Computed values

* defect chalcopyrite HgGa2S4 (I-4, no. 82): r2SCAN u_rms of Hg along c at 298 K 0.156 Å, rms thermal displacement of Hg atoms normal to the c axis at 298 K 0.133 Å, u_rms of Ga along c at 298 K 0.102 Å, rms thermal displacement of Ga atoms normal to the c axis at 298 K 0.106 Å, u_rms of S along c at 298 K 0.109 Å, rms thermal displacement of S atoms normal to the c axis at 298 K 0.107 Å
* Ba2Ni3O8 (C2/m): r2SCAN+U root-mean-square displacement of barium atoms along a at 298 K 0.084 Å, root mean square displacement (RMSD) of Ba along the crystallographic b axis at 298 K 0.089 Å, u_rms of Ba along c at 298 K 0.086 Å, root-mean-square displacement of nickel atoms along a at 298 K 0.075 Å, root mean square displacement (RMSD) of Ni along the crystallographic b axis at 298 K 0.063 Å, u_rms of Ni along c at 298 K 0.063 Å
* hexagonal Tb3CuSiS7 (P63, no. 173): r2SCAN u_rms of S along c at 298 K 0.088 Å, rms thermal displacement of S atoms normal to the c axis at 298 K 0.084 Å
* hexagonal Co13Pt3 (P-6m2, no. 187): r2SCAN u_rms of Co along c at 298 K 0.074 Å, rms thermal displacement of Co atoms normal to the c axis at 298 K 0.078 Å, u_rms of Pt along c at 298 K 0.070 Å, rms thermal displacement of Pt atoms normal to the c axis at 298 K 0.063 Å
* monoclinic Fe2TiO5 (C2/c, no. 15): r2SCAN+U root-mean-square displacement of oxygen atoms along a at 298 K 0.076 Å, root mean square displacement (RMSD) of O along the crystallographic b axis at 298 K 0.071 Å, u_rms of O along c at 298 K 0.075 Å
* tetragonal CsNi(CN)2Cl (I4/mmm, no. 139): r2SCAN u_rms of Cs along c at 298 K 0.209 Å, rms thermal displacement of Cs atoms normal to the c axis at 298 K 0.166 Å, u_rms of Ni along c at 298 K 0.160 Å, rms thermal displacement of Ni atoms normal to the c axis at 298 K 0.089 Å, u_rms of C along c at 298 K 0.159 Å, rms thermal displacement of C atoms normal to the c axis at 298 K 0.106 Å
* orthorhombic YPdAs (Pnma, no. 62): r2SCAN root-mean-square displacement of yttrium atoms along a at 298 K 0.074 Å, root mean square displacement (RMSD) of Y along the crystallographic b axis at 298 K 0.075 Å, u_rms of Y along c at 298 K 0.074 Å, root-mean-square displacement of palladium atoms along a at 298 K 0.119 Å, root mean square displacement (RMSD) of Pd along the crystallographic b axis at 298 K 0.099 Å, u_rms of Pd along c at 298 K 0.088 Å
* FeSbS (P21/c): r2SCAN root-mean-square displacement of iron atoms along a at 298 K 0.055 Å, root mean square displacement (RMSD) of Fe along the crystallographic b axis at 298 K 0.055 Å, u_rms of Fe along c at 298 K 0.055 Å, root-mean-square displacement of antimony atoms along a at 298 K 0.061 Å, root mean square displacement (RMSD) of Sb along the crystallographic b axis at 298 K 0.060 Å, u_rms of Sb along c at 298 K 0.061 Å